Calculated properties

Crystal  Case  Functional  Remark  Result
F atom loss from gaseous FeOF to form FeO  -  PBE0-D3(BJ)//ωB97X-D3(BJ)  not checked against measurements; the double hybrid and the other functionals disagree; a ground state's spin is unsure  bond dissociation energy D_0 4.90 eV
wet chemical oxidation of the Ge-Si bond in SiGe (cluster model GeH2(OH)-SiH3) by aqueous H2O2  with 3 extra water molecules treated explicitly, 1 mol L⁻¹ etchant, oxidation via a multistep mechanism  B3LYP-D4/C-PCM  this method missed its lab check; ωB97M-V's barriers for Ge and SiGe are far above those from measured etch rates  free energy rise between the two structures that determine the ωB97M-V barrier (25 °C) 85.1 kJ/mol
single Se vacancy in a freestanding 1T-ZrSe2 monolayer  -  hybrid DFT (HSE06)  such sites, shapes and spins missed their lab check  M_tot (spin only, q = +2) 0.0 μB
an isolated pair of neutral Cr and Mo atoms  lowest electronic state found, classical scattering by the repulsive part of the potential, Cr striking Mo at rest, by laboratory energy  scalar-relativistic r2SCAN  not checked against measurements  S_n(E = 154 eV) 246 eV Å²; S_n(E = 463 eV) 488 eV Å²; S_n(E = 1542 eV) 942 eV Å²; S_n(E = 4626 eV) 1460 eV Å²
low-density amorphous InGaZnO4 (5.24 g/cm³)  In atom (with a share of the trapped electrons; neighbours O at 2.16, 2.18 and 2.19 Å; nearest metal Ga at 3.07 Å; 2.86 Å from the defect) at interstitial H (charge -1; as a hydroxyl; nearest metals Zn at 2.4 Å, In at 2.7 Å, Zn at 2.8 Å, In at 2.9 Å and In at 2.9 Å)  HSE06 on r2SCAN geometries  such values missed their lab check, which had only other elements; a learned potential made the glass; it may ionize in a larger cell; metals trap two of the electrons, and in HSE06 such forms are almost never as stable as charge +1  ¹¹⁵In quadrupolar coupling constant C_Q -110 MHz; quadrupolar asymmetry parameter η_Q 0.45
a-MoO3 surface (4.1 OH nm⁻²) representing the native oxide of molybdenum  HfCl4 adsorbed on a full inhibitor layer of 3-hexyne (bound by hexyne + H* → C6H11*; 2.7 per nm²), less one molecule per cell,, in-plane cell area 1.46 nm²  transition-state theory on optB88-vdW//r2SCAN+rVV10  not checked against measurements; one patch of a glass that a learned potential made; with estimated vibrations  Arrhenius activation energy of molecular desorption at 250 °C 1.11 eV; log10(k_des/s⁻¹) for molecular desorption at 150 °C 4.5; log10(k_des/s⁻¹) for molecular desorption at 250 °C 7.1; log10(k_des/s⁻¹) for molecular desorption at 350 °C 8.8
bilayer of WSSe (S-W-Se from the bottom) midway between AbA BcB and AbA CaC stacking  bottom-up stacking notation, uppercase anions  HSE06-D3(BJ) on r2SCAN+rVV10 geometries  not checked against measurements; sensitive to the layer spacing, which this method didn't relax  energy measured from that of the AbA BcB registry 32.07 meV per unit cell
Re(0001) with 8.6 O per nm² on its terrace  etch step *ReO + *O → ReO2(g) (the Re is an adatom, and takes O from the terrace), 1.05 nm² cell  RPBE//r2SCAN+rVV10  not checked against measurements  kinetic barrier 0.89 eV
clean Si0.5Ge0.5(001)-2×1  band of the antisymmetric As-H stretch of AsH2 bonded to Si (one mode per cell) at the reacting site after the step AsH3(g) → AsH2* + H* (at the two atoms of one dimer (bare Si and bare Si)), 2.5 nm² per periodic cell  rev-vdW-DF2  the product may have lower forms  harmonic frequency 2062 cm⁻¹
adsorbed C2H6 on Si-terminated NbSi2(10-12)  -  detailed balance with unit sticking on rev-vdW-DF2  this method missed its lab check on binding energies  log10 of the desorption rate constant in s⁻¹ at 200 °C 11.8; log10 of the desorption rate constant in s⁻¹ at 300 °C 12.1; log10 of the desorption rate constant in s⁻¹ at 400 °C 12.2
a-In-Zn-O (cation ratio In:Zn = 1:1)  O atom (neighbours Zn at 1.85 Å (which has 4 O), In at 2.13 Å (6 O), In at 2.19 Å (6 O); 3.82 Å from the defect) at an O vacancy (charge 0; the missing O was bonded to 4 In; nearest metals In at 1.7 Å, In at 2.2 Å, In at 2.3 Å, In at 2.6 Å and Zn at 3.1 Å)  r2SCAN ΔSCF  not checked against measurements; a learned potential made the glass; includes a lasting rearrangement of the glass  E_B(O 1s) − ⟨E_B(O 1s, defect-free film)⟩ -0.52 eV
HF-facilitated reaction of water with SiH3-Br that breaks the Si–Br bond in aqueous solution  microsolvated by 3 extra waters, 1 mol/L etchant, associative route  ωB97M-V/SMD//B3LYP-D4  this method missed its lab check; rough, as its top isn't a saddle  gas-phase electronic contribution to the activation free energy at 25 °C -81.9 kJ/mol; continuum solvation contribution to the Gibbs energy of activation at 25 °C 127.5 kJ/mol; ZPE part of the Gibbs barrier (25 °C) -8.7 kJ/mol; ΔH_therm contribution to ΔG‡(25 °C) -1.3 kJ/mol; entropy correction (-TΔS) to the Gibbs activation energy at 25 °C 5.3 kJ/mol
the reaction Ru(dmpd)* → Ru(CH3C(CH)CHC(CH2)CH3)* + H* on Ru(0001)  dmpd: 2,4-dimethylpentadienyl  optB88-vdW//rev-vdW-DF2  the same calculation in rev-vdW-DF2 missed its lab check  E_a from the adsorbed reactant 0.48 eV
gas-phase reaction AlH2(N(CH3)2) → AlH2 + N(CH3)2  -  optB88-vdW//PBE0-D3(BJ)  not checked against measurements  enthalpy change for the reaction at 298 K 378.9 kJ/mol
O-precovered Rh(211) (15.0 O per nm²) with adsorbed CO  slab cell with a surface area of 1.07 nm²  rev-vdW-DF2  an adsorbed state may be short-lived; the search may have missed a lower arrangement of the layer  minimum adsorbate–surface C–Rh distance 2.05 Å; C-O bond length of the adsorbed species 1.15 Å
Mg_Si in free-standing monolayer MoSi2N4  -  hybrid DFT (HSE06)  an unsure charge correction; such values missed their lab check  transition level ε(2-/-) measured from the VBM 1.28 eV; transition level ε(2-/-) measured down from the CBM 1.00 eV; ε(-1/-2) vs. vacuum -4.51 eV